Simulation summary

Zr2CS MAX phase (P63/mmc), Sc substituting for Zr, 1 in 16 | PET-MAD-S 1.6 (machine-learned potential) | substitution energy -0.24 eV
aluminum antimonide | GGA-PBEsol | calculated smallest direct gap 1.352 eV; vs measured: smallest direct gap = 2.3 eV (zincblende, 0 K, at zone centre)
B2 cesium chloride, neutral Cs-site vacancy, 32-atom cell | PBE+D3(BJ) (remark: doubtful: the moment doesn't fit the electron count, so bands are partly filled on this k-mesh) | net spin moment of the cell 0.775 μB | largest spin moment on one atom 0.059 μB
Li4RhH4 (I4/m), (001) surface, 6.0 Å film | r2SCAN meta-GGA | calculated band gap 0.00 eV
B6P (R-3m), C substituting for B (next to 5 B and 1 P), 1 in 24 | vdW-DF (remark: doubtful: it includes the strain energy of another functional's geometry) | substitution energy 2.92 eV
hexagonal lanthana | revPBE (remark: doubtful: it includes the strain energy of another functional's geometry) | formation energy -3.31 eV per atom; vs measured: formation enthalpy = -3.7249 eV/atom
ordered Sn0.5Ge0.5O2 (001) surface (P21/c, no. 14), 9.9 Å film | HSE06@PBE | ionization energy 8.86 eV
PdTe2 (P-3m1), (10-10) surface, 7.1 Å film | CHGNet 0.3.0 (machine-learned potential) | surface energy 0.17 J/m²
ordered Hf0.5Zr0.5NbO4 (Pm, no. 6) | DFT-LDA | density of states within about 0.4 eV of the Fermi level 0.422 states/eV per atom
ordered Ta0.5Nb0.5C (P-6m2, no. 187) | PET-MAD-S 1.6 (machine-learned potential) | volume 11.7 Å³ per atom
θ-aluminum oxide (C2/m, no. 12) | HSE06+D3(BJ) | calculated smallest direct gap 6.456 eV; vs measured: Al2O3 (α (sapphire), R-3c): band gap = 8.8 eV
Hf2CN (010) surface (Pmmn, no. 59), 9.2 Å film | MACE-MPA-0 (machine-learned potential) | surface energy 1.79 J/m²